| Formula | Space group | Theory | Result |
|---|---|---|---|
| K3BiPu3S8 | R-3m | hybrid DFT (HSE06) | calculated band gap E_g 0.00 eV |
| PbSe | Cmcm | r2SCAN+rVV10 | valence-band density-of-states effective mass 0.81 m_e; effective DOS N_v (T = 300 K) 1.8e+19 cm⁻³; energy spacing of the two uppermost valence bands 0.12 eV |
| ZnCrTiP3O12 | R3c | r2SCAN+U | ab-plane effective electron mass 36 m_e; electron m* (∥ c) 23 m_e |
| Fe2H3P3O9 | P6_3/m | hybrid DFT (HSE06) | calculated direct gap E_g^dir 4.21 eV |